DFT (PBEsol) predicts that ordered LiGaSTe0.5Se0.5 [C2] has a reciprocal of the direction-averaged inverse hole effective mass of 0.501 mₑ, a G_Hill of 18.55 GPa, a modulus of elasticity (Hill average) of 48.03 GPa, a maximum zone-centre vibrational frequency of the computational cell of 357.9 cm^-1, a mixing energy relative to LiGaSTe and LiGaSSe in the I212121 structure of 2.557 meV/atom and a νH of 0.295. r2SCAN+rVV10 gives CsPbInCl6 [P312] (-2.4% uniaxial strain along [11-20]) a V/N of 35.8 Å3/atom. GFN1-xTB (tight binding) gives VTi3C4 [I4/mmm] a V/N of 9.3 Å3/atom. hybrid DFT (HSE06) gives Mn8B3C [P422] (remark: doubtful: the cell and its end members may not have kept one structure) a mixing energy relative to Mn2B and Mn2C in the I4/mcm structure of 209.7 meV/atom. DFT (r2SCAN) predicts that Pb3Se4Sn [C2/m] has a V/N of 28.9 Å3/atom. SevenNet-l3i5 (machine-learned potential) predicts that ordered CuIn0.5Ga0.5SeO [Fmm2] has an enthalpy of formation of -0.64 eV per atom. hybrid DFT (HSE06) gives Sr3CuAg2As3 [R32] (-3% biaxial strain in the (10-10) plane) a V/N of 23.5 Å3/atom. DFT (r2SCAN) gives chalcopyrite AgSe2Tl (-0.75% biaxial strain in the (100) plane) a ΔE vs. the undeformed cell of 0.341 meV/atom and a mean in-plane stress σ∥ (positive = tensile) of -0.253 GPa. DFT (r2SCAN) gives N3Ti2Zr [P-6m2] a ρ of 6.121 g/cm^3, an average nearest-neighbor distance ⟨dNN⟩ of 2.167 angstrom, a lattice constant a of 3.020 angstrom, a c-axis lattice parameter of 15.73 angstrom and a ⟨d⟩ from the Ti site to its 6 NNs of 2.153 angstrom. DFT (r2SCAN) predicts that Mo6Ta [R-3m] (+1% biaxial strain in the (0001) plane) has an out-of-plane strain normal to (0001) of -0.942 %. DFT (PBEsol) gives AlLiO6PbSn [R3] an effective mass of electrons of 0.30 mₑ. DFT (r2SCAN) predicts that Ti4As5 [I4/m] has a ρ of 5.612 g/cm^3, an average nearest-neighbor distance ⟨dNN⟩ of 2.549 angstrom, a lattice constant a of 8.072 angstrom, a c-axis lattice parameter of 5.142 angstrom and an average distance from the As site to its first coordination shell of 2.573 angstrom. DFT (r2SCAN) predicts that Al9Nb2Ti [Fmmm] (at 5 GPa) has a longest Ti bond length in the first coordination shell of 2.838 angstrom and a relative volume variation of -3.542 %. hybrid DFT (HSE06) gives BiCu2LaO2Se2 [P4mm] (+1.5% biaxial strain in the (100) plane, other dimensions held) a computed energy gap of 0.83 eV. PET-OMat-S (machine-learned potential) gives Pt2CuIn [I4/mmm] a wavenumber of the lowest-lying optical phonon at the Brillouin zone centre (negative if imaginary) of 88.73 cm^-1. PBEsol+U predicts that GaNaO4Zn2 [I-42m] has a compression modulus of 115 GPa.